Computed values

We ran GGA-PBE on CuAu-I-type Ga2SbAs and found that its calculated density is 5.202 g/cm3, its mean distance to the closest neighbouring atom is 2.564 Å, its mean nearest-neighbour (NN) distance of arsenic for a coordination number of 4 is 2.535 Å and its mean nearest-neighbour (NN) distance of antimony for a coordination number of 4 is 2.652 Å. When SrPbTi2O6 [Fm-3m] is calculated with GGA-PBE, the calculated density is 6.528 g/cm3, the mean distance to the closest neighbouring atom is 2.142 Å, the unit cell dimension a is 7.911 Å, the mean nearest-neighbour (NN) distance of strontium for a coordination number of 12 is 2.797 Å and the mean nearest-neighbour (NN) distance of lead for a coordination number of 12 is 2.797 Å. When Mg8Si3Ge [Pm-3m, no. 221] is calculated with GGA-PBE, the calculated density is 2.255 g/cm3, the mean distance to the closest neighbouring atom is 2.758 Å, the unit cell dimension a is 6.372 Å, the mean nearest-neighbour (NN) distance of silicon for a coordination number of 8 is 2.757 Å and the mean nearest-neighbour (NN) distance of germanium for a coordination number of 8 is 2.767 Å. We ran GGA-PBE on LuGaAl6O12 [R3, no. 146] and found that its calculated density is 5.245 g/cm3, its mean distance to the closest neighbouring atom is 1.902 Å, its unit cell dimension a is 4.949 Å, its lattice constant c is 26.80 Å, its mean nearest-neighbour (NN) distance of gallium for a coordination number of 6 is 2.018 Å and its mean nearest-neighbour (NN) distance of lutetium for a coordination number of 6 is 2.180 Å. When Al2InGa3AsN5 [P3, no. 143] is calculated with GGA-PBEsol, the calculated density is 5.513 g/cm3, the mean distance to the closest neighbouring atom is 1.990 Å, the unit cell dimension a is 5.776 Å, the lattice constant c is 5.451 Å, the mean nearest-neighbour (NN) distance of arsenic for a coordination number of 4 is 2.369 Å and the mean nearest-neighbour (NN) distance of nitrogen for a coordination number of 4 is 1.996 Å. When Al5InSbAs4P [Cm, no. 8] is calculated with GGA-PBEsol, the calculated density is 4.027 g/cm3, the mean distance to the closest neighbouring atom is 2.450 Å, the unit cell dimension a is 7.043 Å, the b-axis length is 12.24 Å, the lattice constant c is 6.719 Å and the cell angle beta (conventional cell) is 90.16 °. We ran GGA-PBE on cubic BaSnO3 [Pm-3m, no. 221] and found that its calculated density is 6.940 g/cm3, its mean distance to the closest neighbouring atom is 2.260 Å, its unit cell dimension a is 4.175 Å and its mean nearest-neighbour (NN) distance of barium for a coordination number of 5 is 2.952 Å. Experimentally, BaSnO3 (Pm-3m) has a density of 7.24 g/cm³ and a = 4.108 Å (cubic perovskite). We ran GGA-PBEsol on CsK3Ag4O4 [Imm2, no. 44] and found that its calculated density is 4.499 g/cm3, its mean distance to the closest neighbouring atom is 2.258 Å, its unit cell dimension a is 5.722 Å, its b-axis length is 9.909 Å, its lattice constant c is 9.707 Å and its mean nearest-neighbour (NN) distance of cesium for a coordination number of 4 is 2.883 Å. When Zr2VC3 [Immm, no. 71] is calculated with GGA-PBEsol, the calculated density is 6.525 g/cm3, the mean distance to the closest neighbouring atom is 2.209 Å, the unit cell dimension a is 3.181 Å, the b-axis length is 4.528 Å, the lattice constant c is 9.523 Å and the mean nearest-neighbour (NN) distance of zirconium for a coordination number of 6 is 2.281 Å. We ran GGA-PBE on Mg5Zn3 [Amm2] and found that its calculated density is 3.447 g/cm3, its mean distance to the closest neighbouring atom is 2.934 Å, its unit cell dimension a is 4.832 Å, its b-axis length is 6.161 Å, its lattice constant c is 10.28 Å and its mean nearest-neighbour (NN) distance of zinc for a coordination number of 12 is 2.996 Å. When RbK2TaO8 [I-4, no. 82] is calculated with GGA-PBEsol, the calculated density is 4.226 g/cm3, the mean distance to the closest neighbouring atom is 1.849 Å, the unit cell dimension a is 6.899 Å, the lattice constant c is 7.804 Å, the mean nearest-neighbour (NN) distance of potassium for a coordination number of 4 is 2.702 Å and the mean nearest-neighbour (NN) distance of rubidium for a coordination number of 4 is 2.789 Å. We ran GGA-PBEsol on SnSiGe2O8 [Imm2, no. 44] and found that its calculated density is 5.983 g/cm3, its mean distance to the closest neighbouring atom is 1.849 Å, its unit cell dimension a is 6.254 Å, its b-axis length is 6.372 Å, its lattice constant c is 5.852 Å and its mean nearest-neighbour (NN) distance of silicon for a coordination number of 6 is 1.823 Å. We ran r²SCAN on HfZr3N4 [Pm-3m, no. 221] and found that its calculated density is 8.850 g/cm3, its mean distance to the closest neighbouring atom is 2.284 Å, its unit cell dimension a is 4.569 Å, its mean nearest-neighbour (NN) distance of zirconium for a coordination number of 6 is 2.284 Å and its mean nearest-neighbour (NN) distance of hafnium for a coordination number of 6 is 2.284 Å. We ran PBE+D3(BJ) on HfZrCl8 [P2, no. 3] and found that its calculated density is 3.370 g/cm3, its mean distance to the closest neighbouring atom is 2.388 Å, its unit cell dimension a is 6.191 Å, its b-axis length is 7.373 Å, its lattice constant c is 6.304 Å and its cell angle beta (conventional cell) is 108.7 °. We ran GGA-PBE on In2PN [P-4m2, no. 115] and found that its calculated density is 5.472 g/cm3, its mean distance to the closest neighbouring atom is 2.326 Å, its mean nearest-neighbour (NN) distance of phosphorus for a coordination number of 4 is 2.518 Å and its mean nearest-neighbour (NN) distance of nitrogen for a coordination number of 4 is 2.262 Å. We ran r²SCAN on Al3GaAs2Sb2 [Pm, no. 6] and found that its calculated density is 4.336 g/cm3, its mean distance to the closest neighbouring atom is 2.526 Å, its unit cell dimension a is 7.255 Å, its b-axis length is 4.191 Å, its lattice constant c is 13.92 Å and its cell angle beta (conventional cell) is 100.0 °.